Simulation summary

| compound | space group | method | Eg^dir − Eg (DD-r2SCANH) [eV] |
|---|---|---|---|
| boron subarsenide (B6As) | R-3m, no. 166 | DD-r2SCANH with spin-orbit coupling | 0.13 |
| CaHfO3 | R-3 | DD-r2SCANH with spin-orbit coupling | 0.06 |
| Ag2S4SiZn | Pc, no. 7 | DD-r2SCANH with spin-orbit coupling | 0.11 |
| S4TeZn5 | I-4m2, no. 119 | DD-r2SCANH with spin-orbit coupling | 0.00 |
| Al4As4CdSe | R3m, no. 160 | DD-r2SCANH with spin-orbit coupling | 0.17 |
| O4Sn2Ti | P42/mbc, no. 135 | DD-r2SCANH with spin-orbit coupling | 0.03 |
| Ge4Se9 | Pca21, no. 29 | DD-r2SCANH with spin-orbit coupling | 0.00 |
| Cd2SSe | P3m1, no. 156 | DD-r2SCANH with spin-orbit coupling | 0.00 |
| As2CaMg2 | P-3m1, no. 164 | DD-r2SCANH with spin-orbit coupling | 0.70 |
| tetragonal barium tungstate | - | DD-r2SCANH with spin-orbit coupling | 0.06 |
| BaTeS3 | Pnma | DD-r2SCANH with spin-orbit coupling | 0.22 |
| orthorhombic LaInO3 | Pnma | DD-r2SCANH with spin-orbit coupling | 0.00 |